We ran scalar-relativistic LDA on the K + Ge system (two neutral atoms in free space) (spin-polarized (unrestricted), lowest state found) (remark: unlike r2SCAN's) and found that its difference between the numbers of majority- and minority-spin electrons at 0.3 Å is 1.
When an O atom (neighbours Zn at 1.97 Å (which has 4 O), Zn at 2.03 Å (4 O), In at 2.19 Å (5 O), In at 2.39 Å (6 O); H at 2.18 Å; 2.18 Å from the defect) at interstitial H (charge 0; as H on metal; nearest metals Zn at 1.7 Å, Zn at 1.9 Å, In at 2.1 Å, In at 2.7 Å and Zn at 3.1 Å) in amorphous In-Zn oxide (In:Zn = 1:3) is calculated with LAK on r2SCAN geometries (remark: a learned potential made the glass; the structure isn't a minimum in HSE06; this form is never the stable one in HSE06), the ¹⁷O a_iso is -44.0 MHz, the oxygen-17 principal hyperfine parameter A of smallest magnitude is -21.8 MHz, the principal ¹⁷O hyperfine coupling constant of intermediate magnitude is -21.9 MHz and the oxygen-17 principal hyperfine parameter A of largest magnitude is -88.4 MHz.